Crystal; Space group; Case; Theory; Computed direct band gap [eV]
monoclinic HgZn3S3Te; Cm; ε_[001] = +1.5%, uniaxial; HSE06+D3(BJ)-ATM; 0.877
WCr3O12; Pm; -; rVV10; 1.334